Computed values

Measurements on Ni (Fm-3m) find a mean surface energy of 1.9 J/m². Calculations on the hexagonal close-packed nickel (0001) surface (thickness t = 22.1 Å) with DFT (LDA) (remark: doubtful: it includes the strain energy of another functional's geometry) yield a surface energy of 2.4 J/m2. With DFT-PBE, we obtain for the B2Te5 (100) surface (I4/m, no. 87) (thickness t = 4.0 Å) a surface energy of 0.3 J/m2. With DFT (LDA), we obtain for the titanium diantimonide (101) surface (I4/mcm, no. 140) (thickness t = 8.7 Å) (remark: doubtful: it includes the strain energy of another functional's geometry) a surface energy of 1.1 J/m2. Calculations on the (100) surface of WVO4 (Cmmm) (6.6 Å film) with PET-OMat-S (machine-learned potential) yield a surface energy of 1.5 J/m2. With DFT-PBE, we obtain for the (100) surface of ZrCoH3 (Cmcm) (3.5 Å film) (remark: doubtful: it includes the strain energy of another functional's geometry) a surface energy of 1.5 J/m2. With DFT-PBEsol, we obtain for the Al5Mo (10-10) surface (P6_322, no. 182) (thickness t = 12.7 Å) a surface energy of 2.1 J/m2. In experiments on SiO2 (phase not stated), the mean surface energy is 0.287 J/m². With SevenNet-0 (machine-learned potential), we obtain for the alpha-cristobalite silica (100) surface (thickness t = 5.0 Å) a surface energy of 0.6 J/m2. Calculations on the (10-10) surface of AgLiCl2 (R-3m) (6.5 Å film) with DFT-PBEsol yield a surface energy of 0.3 J/m2. In the lab, Si3N4 (phase not stated) shows a mean surface energy of 1.8 J/m² (powder, clean, not oxidised). Calculations on the beta-silicon nitride (0001) surface (P6_3/m, no. 176) (thickness t = 5.8 Å) with DFT-PBE (remark: doubtful: it includes the strain energy of another functional's geometry) yield a surface energy of 2.6 J/m2. Calculations on the Ga2InN3 (110) surface (Cmc2_1, no. 36) (thickness t = 9.9 Å) with PBEsol+D3(BJ) (remark: doubtful: it includes the strain energy of another functional's geometry) yield a surface energy of 2.1 J/m2. Calculations on the TaTiS2 (100) surface (Imm2, no. 44) (thickness t = 4.9 Å) with DFT-PBEsol (remark: doubtful: it includes the strain energy of another functional's geometry) yield a surface energy of 1.6 J/m2. With PW91, we obtain for the Ga3As2Sb (100) surface (C2, no. 5) (thickness t = 18.5 Å) (remark: doubtful: it includes the strain energy of another functional's geometry) a surface energy of 0.5 J/m2. Calculations on the Ag3Pd (100) surface (I4/mmm, no. 139) (thickness t = 8.2 Å) with DFT-PBE yield a surface energy of 1.0 J/m2. With DFT-PBEsol, we obtain for the NiCoSi2 (010) surface (Pmc2_1, no. 26) (thickness t = 17.2 Å) a surface energy of 3.3 J/m2. With LDA (VWN), we obtain for the L12 FePd3 (111) surface (thickness t = 6.7 Å) (remark: doubtful: it includes the strain energy of another functional's geometry) a surface energy of 2.0 J/m2. With DFT-PBE, we obtain for the In2NP (11-20) surface (R3m, no. 160) (thickness t = 7.6 Å) (remark: doubtful: it includes the strain energy of another functional's geometry) a surface energy of 0.4 J/m2. Calculations on the GaScMgO4 (11-20) surface (R3m, no. 160) (thickness t = 6.6 Å) with MACE-MPA-0 (machine-learned potential) yield a surface energy of 1.1 J/m2. With MACE-MPA-0 (machine-learned potential), we obtain for the (001) surface of B20 NiSi (P213) (6.7 Å film) a surface energy of 1.2 J/m2. With PET-OMat-S (machine-learned potential), we obtain for the cobalt aluminide (10-10) surface (P6_3/mmc, no. 194) (thickness t = 9.3 Å) (remark: doubtful: the cells may differ in a second way, such as a distortion that only some of them made, so their differences needn't come from the stated change) a surface energy of 1.1 J/m2. Calculations on the (100) surface of SrCu2O3 (Cmmm) (5.9 Å film) with SevenNet-0 (machine-learned potential) yield a surface energy of 0.8 J/m2. With DFT-PBEsol, we obtain for the K5RbCl6 (010) surface (C2/m, no. 12) (thickness t = 6.7 Å) a surface energy of 0.3 J/m2. Calculations on the Al3As2Bi (100) surface (I-4m2, no. 119) (thickness t = 8.3 Å) with DFT-PBE (remark: doubtful: it includes the strain energy of another functional's geometry) yield a surface energy of 0.5 J/m2. With DFT-PBE, we obtain for the TaAsP (100) surface (C2/m, no. 12) (thickness t = 15.9 Å) (remark: doubtful: it includes the strain energy of another functional's geometry) a surface energy of 1.6 J/m2. Calculations on the ZnCoOS (11-20) surface (P3m1, no. 156) (thickness t = 5.2 Å) with SevenNet-0 (machine-learned potential) yield a surface energy of 0.4 J/m2. Calculations on the Ca2PbF6 (10-10) surface (P-3m1, no. 164) (thickness t = 10.3 Å) with r²SCAN+rVV10+SOC (remark: doubtful: it includes the strain energy of another functional's geometry) yield a surface energy of 0.8 J/m2. With PET-OMat-S (machine-learned potential), we obtain for the BiAgSCl2 (100) surface (Cmcm, no. 63) (thickness t = 4.0 Å) a surface energy of 0.1 J/m2. Calculations on the (110) surface of ZnO (F-43m) (8.2 Å film) with SevenNet-0 (machine-learned potential) yield a surface energy of 0.9 J/m2. Calculations on the magnesium metasilicate (001) surface (C2/m, no. 12) (thickness t = 11.0 Å) with DFT-PBEsol yield a surface energy of 1.6 J/m2. Calculations on the CuPt-ordered Ga0.5Al0.5As (11-20) surface (thickness t = 4.0 Å) with DFT-PBEsol yield a surface energy of 0.6 J/m2. In experiments on NbC (Fm-3m), the mean surface energy is 2.35 J/m². Calculations on the (001) surface of rock-salt NbC (Fm-3m) (4.5 Å film) with DFT (LDA) (remark: doubtful: it includes the strain energy of another functional's geometry) yield a surface energy of 2.0 J/m2. Calculations on the MoNbN2 (11-20) surface (P3m1, no. 156) (thickness t = 5.8 Å) with PET-MAD-S 1.6 (machine-learned potential) yield a surface energy of 2.6 J/m2. With PET-MAD-S 1.6 (machine-learned potential), we obtain for the ordered Cd0.5Hg0.5Te (11-20) surface (P3m1, no. 156) (thickness t = 4.6 Å) a surface energy of 0.2 J/m2.